DFT results

When CsLiTlBi in R3m is calculated with r2SCAN meta-GGA, the heat of formation is -0.45 eV per atom.
We ran mBEEF on ordered In$_{0.4}$Al$_{0.6}$P$_{0.8}$Sb$_{0.2}$ in Cm, #8 (remark: doubtful: it includes the strain energy of another functional's geometry) and found that its heat of formation is -0.48 eV per atom.
When SnAg$_{6}$Mg$_{8}$ in R-3, #148 is calculated with MACE-MPA-0 (machine-learned potential), the heat of formation is -0.14 eV per atom.
When TaSiGe in P3$_{1}$12, #151 is calculated with DFT (PBEsol), the heat of formation is -0.43 eV per atom.
We ran r2SCAN meta-GGA on AlCoMnB$_{2}$ in Amm2, #38 and found that its heat of formation is -0.29 eV per atom.
When PdRuO$_{4}$ in Cmmm, #65 is calculated with r2SCAN meta-GGA, the heat of formation is -0.88 eV per atom.
When Zn$_{2}$Mg$_{2}$Sr in I4/mmm, #139 is calculated with optB88-vdW (remark: doubtful: it includes the strain energy of another functional's geometry), the heat of formation is -0.24 eV per atom.
When VFr$_{2}$OF$_{5}$ in I4mm, #107 is calculated with DFT (PBEsol), the heat of formation is -2.82 eV per atom.
We ran rMS-RPBEl on YScSi in I4/mmm (remark: doubtful: it includes the strain energy of another functional's geometry) and found that its heat of formation is -0.67 eV per atom.
We ran mBEEF on Al$_{4}$PbBaS$_{8}$ in P422, #89 (remark: doubtful: it includes the strain energy of another functional's geometry) and found that its heat of formation is -1.41 eV per atom.
We ran r2SCAN meta-GGA on Pd$_{3}$Se$_{2}$ in R32, #155 (remark: doubtful: it includes the strain energy of another functional's geometry) and found that its heat of formation is -0.29 eV per atom.
We ran DFT (PBEsol) on Y$_{3}$Ca$_{3}$As$_{2}$PS$_{3}$ in Cm, #8 and found that its heat of formation is -1.83 eV per atom.
When Cu$_{2}$PtRh in R3m, #160 is calculated with HSE06 hybrid DFT (remark: doubtful: it includes the strain energy of another functional's geometry), the heat of formation is -0.07 eV per atom.
When alpha-germanium nitride is calculated with SevenNet-l3i5 (machine-learned potential), the heat of formation is -0.09 eV per atom. In the lab, Ge3N4 (phase not stated) shows a formation enthalpy of -0.0967 eV/atom (298 K).
We ran DFT (PBEsol) on AlGa$_{2}$La$_{4}$ in R-3m, #166 and found that its heat of formation is -0.37 eV per atom.
We ran PET-OMat-S (machine-learned potential) on a sheet of HfZrV2Se8 in C2/m (1 layer) (remark: doubtful: it includes the strain energy of another functional's geometry) and found that its heat of formation is -0.96 eV per atom.
When CdNa$_{2}$SiSe$_{4}$ in I-42m, #121 is calculated with PET-OMAD-S (machine-learned potential), the heat of formation is -0.77 eV per atom.
When Hg3ZnSe2Te2 in R3m is calculated with GAM (remark: doubtful: it includes the strain energy of another functional's geometry), the heat of formation is -0.07 eV per atom.
We ran SOGGA on In$_{7}$P$_{6}$As in R3m, #160 and found that its heat of formation is -0.15 eV per atom.
We ran DFT (PBEsol) on Fe2CoNi5 in Cmmm and found that its heat of formation is -0.07 eV per atom.
When CdCa$_{2}$PSb in Cmc2$_{1}$, #36 is calculated with DFT (PBEsol), the heat of formation is -0.87 eV per atom.
We ran HSE06 hybrid DFT on Co$_{6}$IrCu$_{2}$Ru$_{6}$ in Cm, #8 (remark: not the ground state; doubtful: it includes the strain energy of another functional's geometry) and found that its heat of formation is 0.16 eV per atom.
When AlMo$_{5}$ in C2/m, #12 is calculated with SevenNet-0 (machine-learned potential), the heat of formation is -0.07 eV per atom.
When ordered Mg$_{0.25}$Zn$_{0.5}$Hg$_{0.25}$S$_{0.25}$Te$_{0.75}$ in Amm2, #38 is calculated with PET-MAD-S 1.6 (machine-learned potential), the heat of formation is -0.63 eV per atom.
We ran rVV10 on ordered ZnTe$_{0.75}$Se$_{0.25}$ in R-3m, #166 and found that its heat of formation is -0.37 eV per atom.
When La2AgAs2O in C2/m is calculated with PBEsol+D3(BJ) (remark: doubtful: it includes the strain energy of another functional's geometry), the heat of formation is -1.72 eV per atom.
When AlFe$_{2}$B$_{2}$ in P4/mbm, #127 is calculated with DFT (PBEsol), the heat of formation is -0.43 eV per atom.
When Pb$_{3}$Li$_{8}$ in C2/m, #12 is calculated with DFT (PBEsol), the heat of formation is -0.36 eV per atom.
We ran r2SCAN meta-GGA on GaLa$_{2}$Te in R-3m, #166 and found that its heat of formation is -1.19 eV per atom.
When HgPbCdMgSe$_{4}$ in I-4, #82 is calculated with PET-OMat-S (machine-learned potential), the heat of formation is -0.59 eV per atom.
When Ni$_{3}$Co$_{2}$Si$_{10}$ in I4/mmm, #139 is calculated with HSE06 hybrid DFT (remark: doubtful: it includes the strain energy of another functional's geometry), the heat of formation is -0.40 eV per atom.
When Cu$_{2}$GeSSe$_{2}$ in Imm2, #44 is calculated with HSE06 hybrid DFT (remark: doubtful: it includes the strain energy of another functional's geometry), the heat of formation is -0.34 eV per atom.